Simulation summary

Calculations on interstitial Li at the Ga core of the Lomer edge dislocation in GaP (F-43m) (Burgers vector 1/2⟨110⟩, line along ⟨110⟩, glide plane (001), core structure: 5/7 ring, one defect per 15.4 Å of line) with r2SCAN meta-GGA (remark: this method missed its lab check in Si; includes the potential of a charged line, which depends on the cell; the crystal between the cell's cores is strongly sheared) yield a binding energy to the dislocation (positive if they attract, charge +1) of 0.85 eV. Calculations on the Ge vacancy at the 90° Shockley partial in Ge (Fd-3m) (Burgers vector 1/6⟨112⟩, line along ⟨110⟩, glide plane (111), core structure: glide set, with the single-period reconstruction, one defect per 16.1 Å of line) with dielectric-dependent r²SCAN hybrid on r²SCAN geometries (remark: the same calculation in r2SCAN missed its lab check in Si; an electronic state is unsure; may include the metastable core's own relaxation) yield a binding energy to the dislocation (positive if they attract, Fermi level at mid-gap, charge -1 at the core and -2 in the bulk) of 2.02 eV. With dielectric-dependent r²SCAN hybrid on r²SCAN geometries, we obtain for interstitial Au at the perfect 60° dislocation in Si (Fd-3m) (Burgers vector 1/2⟨110⟩, line along ⟨110⟩, glide plane (111), core structure: glide set, with a 5/7 ring and its core atoms paired along the line, one defect per 15.4 Å of line) (remark: the same calculation in r2SCAN missed its lab check) a binding energy to the dislocation (positive if they attract, charge +1) of 1.89 eV. Calculations on Nb on Si's site at the Si core of the basal 90° Shockley partial in SiC (P63mc) (4H polytype, Burgers vector 1/3⟨1-100⟩, line along ⟨11-20⟩, glide plane (0001), core structure: glide set, with the double-period reconstruction, one defect per 12.3 Å of line) with r2SCAN meta-GGA (remark: this method missed its lab check in Si) yield a binding energy to the dislocation (positive if they attract, Fermi level 0.48 eV above the valence band) of 1.06 eV and a binding energy to the dislocation (positive if they attract, Fermi level 2.4 eV above the valence band) of 1.68 eV. Calculations on Pd on Mo's site at the 1/2⟨111⟩ 71° mixed dislocation in Mo (Im-3m) (1/2⟨111⟩(110) slip system, dislocation line along ⟨111⟩, one defect every 8.1 Å along the dislocation) with RPBE on PBEsol geometries (remark: the same calculation in r2SCAN missed its lab check in other metals) yield a binding energy to the dislocation (positive if they attract) of 0.85 eV. With HSE06 on r²SCAN geometries, we obtain for Na on Cd's site at the perfect screw dislocation in CdTe (F-43m) (Burgers vector 1/2⟨110⟩, line along ⟨110⟩, core structure: shuffle set, in the middle of a six-membered ring, one defect per 18.5 Å of line) (remark: the same calculation in r2SCAN missed its lab check in Si) a binding energy to the dislocation (positive if they attract, charge -1) of 0.60 eV. Calculations on S on P's site at the In core of the Lomer edge dislocation in InP (F-43m) (Burgers vector 1/2⟨110⟩, line along ⟨110⟩, glide plane (001), core structure: 5/7 ring, one defect per 16.7 Å of line) with HSE06 on r²SCAN geometries (remark: the same calculation in r2SCAN missed its lab check in Si; includes the potential of a charged line, which depends on the cell; the crystal between the cell's cores is strongly sheared) yield a binding energy to the dislocation (positive if they attract, charge +1) of 0.88 eV. With HSE06 on r²SCAN geometries, we obtain for Cd on B's site at the B core of the 30° Shockley partial in BAs (F-43m) (Burgers vector 1/6⟨112⟩, line along ⟨110⟩, glide plane (111), core structure: glide set, with its core atoms paired along the line, one defect per 13.5 Å of line) (remark: the same calculation in r2SCAN missed its lab check in Si) a binding energy to the dislocation (positive if they attract, charge 0) of 1.50 eV. Calculations on Cu on Pt's site at the 1/2⟨110⟩ 60° dislocation in Pt (Fm-3m) (1/2⟨110⟩(111) slip system, dislocation line along ⟨110⟩, one defect every 8.3 Å along the dislocation) with r²SCAN on PBEsol geometries (remark: this method missed its lab check in other metals) yield a binding energy to the dislocation (positive if they attract) of 0.01 eV. Calculations on S on Nb's site at the 1/2⟨111⟩ edge dislocation in Nb (Im-3m) (Burgers vector 1/2⟨111⟩, line along ⟨112⟩, glide plane (110), one defect per 8.0 Å of line) with DFT (PBEsol) (remark: the same calculation in r2SCAN missed its lab check in other metals) yield a binding energy to the dislocation (positive if they attract) of 1.31 eV. Calculations on As on N's site at the threading edge (a-type) dislocation in AlN (P63mc) (Burgers vector 1/3⟨11-20⟩, line along [0001], glide plane (1-100), core structure: 4 ring, one defect per 10.0 Å of line) with HSE06 on r²SCAN geometries (remark: the same calculation in r2SCAN missed its lab check in Si; the clean core has a lower form, which was corrected for; the core shifts or is rebuilt, so it depends on the defects' spacing) yield a binding energy to the dislocation (positive if they attract, Fermi level 0.5 eV above the valence band) of 6.74 eV and a binding energy to the dislocation (positive if they attract, Fermi level 3.72 eV above the valence band) of 4.54 eV. Calculations on In on Al's site at the 1/2⟨110⟩ 60° dislocation in Al (Fm-3m) (1/2⟨110⟩(111) slip system, dislocation line along ⟨110⟩, one defect every 8.5 Å along the dislocation) with RPBE on PBEsol geometries (remark: the same calculation in r2SCAN missed its lab check) yield a binding energy to the dislocation (positive if they attract) of 0.38 eV. With r²SCAN on RPBE geometries, we obtain for W on Ni's site at the 1/2⟨110⟩ edge dislocation in Ni (Fm-3m) (1/2⟨110⟩(111) slip system, dislocation line along ⟨112⟩, one defect every 8.7 Å along the dislocation) (remark: this method missed its lab check) a binding energy to the dislocation (positive if they attract) of 0.37 eV. With r2SCAN meta-GGA, we obtain for interstitial H at the As core of the 90° Shockley partial in AlAs (F-43m) (Burgers vector 1/6⟨112⟩, line along ⟨110⟩, glide plane (111), core structure: glide set, with the double-period reconstruction, one defect per 16.1 Å of line) (remark: this method missed its lab check in Si; includes the potential of a charged line, which depends on the cell) a binding energy to the dislocation (positive if they attract, Fermi level 0.78 eV above the valence band) of 1.26 eV and a binding energy to the dislocation (positive if they attract, Fermi level 1.18 eV above the valence band) of 1.50 eV. Calculations on Hf on W's site at the ⟨100⟩ edge dislocation in W (Im-3m) (slip vector ⟨100⟩ on (011), line sense along ⟨011⟩, one defect per 8.9 Å of dislocation length) with DFT (PBEsol) (remark: the same calculation in r2SCAN missed its lab check) yield a binding energy to the dislocation (positive if they attract) of 1.14 eV. Calculations on O on Sb's site at the Sb core of the 90° Shockley partial in AlSb (F-43m) (Burgers vector 1/6⟨112⟩, line along ⟨110⟩, glide plane (111), core structure: glide set, with the double-period reconstruction, one defect per 17.5 Å of line) with HSE06 on r²SCAN geometries (remark: the same calculation in r2SCAN missed its lab check in Si; includes the potential of a charged line, which depends on the cell) yield a binding energy to the dislocation (positive if they attract, Fermi level 0.31 eV above the valence band) of 1.55 eV and a binding energy to the dislocation (positive if they attract, Fermi level 1.01 eV above the valence band) of 2.40 eV. With r²SCAN on PBEsol geometries, we obtain for Hf on Ta's site at the ⟨100⟩ edge dislocation in Ta (Im-3m) (slip vector ⟨100⟩ on (011), line sense along ⟨011⟩, one defect per 9.3 Å of dislocation length) (remark: this method missed its lab check) a binding energy to the dislocation (positive if they attract) of 1.11 eV. With r2SCAN meta-GGA, we obtain for interstitial Ni at the Ga core of the 90° Shockley partial in GaAs (F-43m) (Burgers vector 1/6⟨112⟩, line along ⟨110⟩, glide plane (111), core structure: glide set, with the double-period reconstruction, one defect per 16.0 Å of line) (remark: this method missed its lab check in Si; includes the potential of a charged line, which depends on the cell) a binding energy to the dislocation (positive if they attract, Fermi level 0.21 eV above the valence band) of 1.47 eV and a binding energy to the dislocation (positive if they attract, Fermi level 0.82 eV above the valence band) of 0.63 eV. With HSE06 on r²SCAN geometries, we obtain for the O vacancy at the threading mixed (a+c) dislocation in ZnO (P63mc) (Burgers vector 1/3⟨11-23⟩, line along [0001], glide plane (1-100), lowest core structure found, one defect per 10.4 Å of line) (remark: the same calculation in r2SCAN missed its lab check in Si; may not be converged with the cell's size) a binding energy to the dislocation (positive if they attract, Fermi level 0.14 eV above the valence band) of 2.02 eV and a binding energy to the dislocation (positive if they attract, Fermi level 2.45 eV above the valence band) of 0.90 eV. With HSE06 on r²SCAN geometries, we obtain for interstitial Na at the Zn core of the 30° Shockley partial in ZnTe (F-43m) (Burgers vector 1/6⟨112⟩, line along ⟨110⟩, glide plane (111), core structure: glide set, unreconstructed, one defect per 17.3 Å of line) (remark: the same calculation in r2SCAN missed its lab check in Si; the core shifts or is rebuilt, so it depends on the defects' spacing; includes the potential of a charged line, which depends on the cell) a binding energy to the dislocation (positive if they attract, Fermi level 0.5 eV above the valence band) of -0.08 eV and a binding energy to the dislocation (positive if they attract, Fermi level 1.39 eV above the valence band) of 0.71 eV. Calculations on B on N's site at the perfect screw dislocation in BN (F-43m) (Burgers vector 1/2⟨110⟩, line along ⟨110⟩, lowest-energy core found, one defect per 10.2 Å of dislocation line) with HSE06 on r²SCAN geometries (remark: the same calculation in r2SCAN missed its lab check in Si) yield a binding energy to the dislocation (positive if they attract, Fermi level at mid-gap, charge 0 at the core and -1 in the bulk) of 3.13 eV, a binding energy to the dislocation (positive if they attract, charge +1) of 4.31 eV, a binding energy to the dislocation (positive if they attract, charge 0) of 3.51 eV and a binding energy to the dislocation (positive if they attract, charge -2) of 1.82 eV.